Calculations on trigonal AlAsInSb (space group P3m1) with LDA yield a calculated band gap of 0.00 eV. With LC-ωPBE, we obtain for a neutral As-site vacancy (V_As) in hexagonal lithium arsenide (space group P6₃/mmc) (24-atom cell) (remark: doubtful) a net spin moment of the cell of 0.500 μB and a largest spin moment on one atom of 0.007 μB.